Al(N(CH3)2)2Cl adsorbed on Al-terminated NiAl(100) / rev-vdW-DF2 (remark: this method missed its lab check) / energy of adsorption (negative = exothermic) -3.57 eV / formation energy (reference states: Al(s), CH$_{4}$(g), NH$_{3}$(g), HCl(g), H$_{2}$(g)) -1.39 eV
bare Pt(111) surface, surface Pt atom (bonded to 9 Pt, and to C of the adsorbate; 0.2 Å above the adsorbate-free surface's top heavy atom) beside intact adsorbed pyridine, θ = 0.94 nm⁻² / r2SCAN+rVV10 / smallest bonded Pt–Pt distance 2.79 Å / longest Pt–Pt bond length 2.89 Å / platinum–carbon bond distance to the adsorbate 2.15 Å
α-cristobalite SiO2(101) with 4.9 NH2 per nm², reaction N-H* + WF6 → N-WF5* + HF (first ligand exchange), 1.63 nm² cell / transition-state theory on r2SCAN+rVV10 (remark: this method missed its lab check on barriers; the products lie above the transition state; the surface is metastable, as it has a lower form) / log10 reaction rate (s⁻¹ per free site, from the gas, 1 Torr, 100 °C) 3.1 / log10 reaction rate (s⁻¹ per free site, from the gas, 1 Torr, 200 °C) 2.4 / log10 reaction rate (s⁻¹ per free site, from the gas, 1 Torr, 300 °C) 1.9 / log10 reaction rate (s⁻¹ per free site, from the gas, 1 Torr, 400 °C) 1.6 / decadic logarithm of the unimolecular rate constant (s⁻¹) for reaction of the adsorbed complex at 100 °C 4.6 / decadic logarithm of the unimolecular rate constant (s⁻¹) for reaction of the adsorbed complex at 200 °C 6.2
MoN(0001)/w-ZnO(0001)/MoN(0001) junction in short circuit with Mo termination of both electrodes, 8 cation planes thick, NiAs-type MoN strained to fit the film, single domain / RPBE on r2SCAN+rVV10 geometries (remark: not checked against measurements; an interface reacted; a band edge is near the Fermi level in r2SCAN+rVV10, so carriers may spill into the film) / out-of-plane electric field in the film (negative when opposite to the polarization) -1.5 MV/cm
rhombohedral Bi [R-3m, rhombohedral], cleavage fracture on (10-11) planes, crystal structure: A7 / r²SCAN (remark: this method missed its lab check; may depend on the slab's thickness; leaves out plastic flow and lattice trapping) / minimum Griffith mode-I fracture toughness over crack-front directions 0.177 MPa m^0.5 / Griffith K_Ic for the toughest crack-front direction 0.213 MPa m^0.5
diffusion of the pair of substitutional Ti and a vacancy on Al sites in bulk θ-CuAl2 / RPBE (remark: not checked against measurements) / barrier to migration 1.33 eV
P-4m2 InAlP$_{2}$ with 6.8×10²⁰ Be atoms/cm³ occupying 6.25% of the In positions, chemically ordered alloy, periodic neutral impurities, r2SCAN lattice of the undoped host, spin-orbit coupling neglected / LAK on r2SCAN geometries (remark: not checked against measurements) / hole–dopant coupling strength (RMS matrix element × cell volume, Δk = 0.55 Å⁻¹, 0.19 eV from the VBM) 22 eV Å³
bare Cu(100) surface, S atom (in F3S, which has no bond to the surface; bonded to 3 F) of reacted SF6 (split into F3S (with no bond to the surface) and 3 × F (on Cu)), θ = 0.99 nm⁻² / RPBE ΔSCF on r2SCAN+rVV10 geometries (remark: its lab check passed, but had no case like this; other products may be lower; a charge-transfer final state, so the main line may lie higher) / S 2p3/2 core-level binding energy (CLBE, Fermi-level reference, aligned to one measured peak) 168.33 eV